Calculated properties

| Formula | Space group | Functional | Energy separation ΔE to the next valence band [eV] |
|---|---|---|---|
| orthorhombic YAgO2 | Pnma | DFT-r2SCAN | 0.46 |